Simulation summary

formula  symmetry  theory  result
AlBa₂Ir₃O₁₂  R3̄m, No. 166  r²SCAN  mean Bader charge on barium atoms 1.69 e; mean Bader charge on aluminum atoms 2.60 e; mean Bader charge on iridium atoms 2.24 e; mean Bader charge on oxygen atoms -1.06 e
AuCa₂Y  P4mm, No. 99  r²SCAN  mean Bader charge on calcium atoms 1.02 e; mean Bader charge on yttrium atoms 0.21 e; mean Bader charge on gold atoms -2.25 e
Bi₂O₄Ra  C2/m, No. 12  r²SCAN+rVV10  mean Bader charge on radium atoms 1.64 e; mean Bader charge on bismuth atoms 1.75 e; mean Bader charge on oxygen atoms -1.28 e
LaFeZr2N4  Cmcm  r²SCAN  mean Bader charge on lanthanum atoms 1.79 e; mean Bader charge on iron atoms 0.88 e; mean Bader charge on zirconium atoms 2.18 e; mean Bader charge on nitrogen atoms -1.76 e
Hf3IrGa3  Cmcm  r²SCAN  mean Bader charge on hafnium atoms 1.46 e; mean Bader charge on iridium atoms -1.76 e; mean Bader charge on gallium atoms -0.88 e
Ni3In2Sn  P6/mmm  r²SCAN  mean Bader charge on nickel atoms -0.36 e; mean Bader charge on indium atoms 0.33 e; mean Bader charge on tin atoms 0.42 e
Br₆SnV₂  C2/m, No. 12  r²SCAN+U+rVV10  mean Bader charge on tin atoms 1.17 e; mean Bader charge on vanadium atoms 1.35 e; mean Bader charge on bromine atoms -0.64 e
Ba₃Rh₂Zn  P2₁/c, No. 14  r²SCAN  mean Bader charge on barium atoms 1.05 e; mean Bader charge on rhodium atoms -1.35 e; mean Bader charge on zinc atoms -0.44 e
Np₂PuRb₃S₆  C2/m, No. 12  r²SCAN+rVV10  mean Bader charge on rubidium atoms 0.79 e; mean Bader charge on neptunium atoms 1.89 e; mean Bader charge on plutonium atoms 1.79 e; mean Bader charge on sulfur atoms -1.33 e
RbMnF4·H2O  C2/c  r²SCAN+U  mean Bader charge on rubidium atoms 0.92 e; mean Bader charge on manganese atoms 2.03 e; mean Bader charge on oxygen atoms -1.24 e; mean Bader charge on hydrogen atoms 0.64 e; mean Bader charge on fluorine atoms -0.75 e
I₂SSb₂Se  Pm, No. 6  r²SCAN+rVV10  mean Bader charge on antimony atoms 1.11 e; mean Bader charge on selenium atoms -0.58 e; mean Bader charge on sulfur atoms -0.80 e; mean Bader charge on iodine atoms -0.42 e
Al₁₃In₃S₂₁  Cm, No. 8  r²SCAN  mean Bader charge on indium atoms 0.75 e; mean Bader charge on aluminum atoms 2.34 e; mean Bader charge on sulfur atoms -1.56 e
Br₆K₂MnRb  P2₁/c, No. 14  r²SCAN+U+rVV10  mean Bader charge on rubidium atoms 0.84 e; mean Bader charge on potassium atoms 0.85 e; mean Bader charge on manganese atoms 1.46 e; mean Bader charge on bromine atoms -0.67 e
YPt2Ge2  P4/nmm  r²SCAN  mean Bader charge on yttrium atoms 1.82 e; mean Bader charge on platinum atoms -1.22 e; mean Bader charge on germanium atoms 0.30 e
Ag₄S₄Te  I4/m, No. 87  r²SCAN  mean Bader charge on silver atoms 0.45 e; mean Bader charge on tellurium atoms 0.88 e; mean Bader charge on sulfur atoms -0.67 e
Al₈Co₂Yb  Pbam, No. 55  r²SCAN  mean Bader charge on ytterbium atoms 1.26 e; mean Bader charge on cobalt atoms -4.58 e; mean Bader charge on aluminum atoms 0.99 e
C₁₀H₁₄N₂O₂S  P1̄, No. 2  r²SCAN+rVV10  mean Bader charge on carbon atoms 0.03 e; mean Bader charge on hydrogen atoms 0.09 e; mean Bader charge on oxygen atoms -1.39 e; mean Bader charge on nitrogen atoms -0.91 e; mean Bader charge on sulfur atoms 3.12 e
ZrV3O9  Cc  r²SCAN+U  mean Bader charge on zirconium atoms 2.76 e; mean Bader charge on vanadium atoms 2.29 e; mean Bader charge on oxygen atoms -1.07 e
AlCu₂  Cmcm, No. 63  r²SCAN  mean Bader charge on copper atoms -0.77 e; mean Bader charge on aluminum atoms 1.55 e
Au₅SrY₄  P4/mmm, No. 123  r²SCAN  mean Bader charge on strontium atoms 1.33 e; mean Bader charge on yttrium atoms 1.74 e; mean Bader charge on gold atoms -1.66 e
CoNi₆Zn  P4/mmm, No. 123  r²SCAN  mean Bader charge on cobalt atoms 0.24 e; mean Bader charge on nickel atoms -0.09 e; mean Bader charge on zinc atoms 0.30 e
CuSSe₂SrY  Cmcm, No. 63  r²SCAN  mean Bader charge on strontium atoms 1.54 e; mean Bader charge on yttrium atoms 1.96 e; mean Bader charge on copper atoms 0.34 e; mean Bader charge on selenium atoms -1.26 e; mean Bader charge on sulfur atoms -1.31 e
RbSe₃SiTl  C2/m, No. 12  r²SCAN+rVV10  mean Bader charge on rubidium atoms 0.82 e; mean Bader charge on thallium atoms 0.55 e; mean Bader charge on silicon atoms 2.21 e; mean Bader charge on selenium atoms -1.20 e
AgF₈Fe₂  C2/m, No. 12  r²SCAN+U  mean Bader charge on silver atoms 1.35 e; mean Bader charge on iron atoms 2.15 e; mean Bader charge on fluorine atoms -0.71 e